Computed values

bare Ru(0001) versus methylated amorphous SiO2 (a model of SiOCH), with 2.8 Si-CH3 and 1.4 OH per nm², initial uptake of RuO4 after the inhibitor thiophene (100 Pa; a full layer wherever it stays), precursor at 10 Pa by transition-state theory on optB88-vdW//r2SCAN+rVV10 (no better than guessing on published processes) (remark: r2SCAN+rVV10 missed its lab check on sticking probabilities; first steps on ideal surfaces, not a film's selectivity; one patch of a glass that a learned potential made; the slab may have a lower form; this approach missed its lab check on selectivity; uptake on Ru(0001) may be too high; uptake on SiOCH may be too low) => orders of magnitude by which uptake on Ru(0001) is faster than on SiOCH at 150 °C 12.0, orders of magnitude by which uptake on Ru(0001) is faster than on SiOCH at 250 °C 10.5, orders of magnitude by which uptake on Ru(0001) is faster than on SiOCH at 350 °C 9.5